Computed values

At the RPBE ΔSCF on r2SCAN+rVV10 geometries level, a C atom (in a molecule with no bond to the surface; bonded to 2 H, C and S) of intact adsorbed HexSH on ruthenium (0001) bearing a complete H adlayer in the fcc positions (adsorbed at an areal density of 0.99/nm²) (remark: its lab check passed, but had no case like this) shows a core-level C 1s binding energy (from the Fermi level, calibrated to one measured line) of 285.09 eV.